{"compound": "Tl2Sn2Se3", "space_group": "#15", "method": "r2SCAN+rVV10", "calculated band-gap energy [eV]": 0.77}
{"compound": "SrMoSiO5", "space_group": "#15", "method": "r2SCAN+U", "atomic volume [Å^3/atom]": 12.8}
{"compound": "RbCuC2", "space_group": "#123", "method": "r²SCAN", "calculated lowest direct bandgap [eV]": 2.05}
{"compound": "NdTeI", "space_group": "#166", "method": "GGA-PBE", "density [g cm⁻³]": 4.96, "decomposition energy ΔEd (compound minus competing phases) [meV/atom]": 115}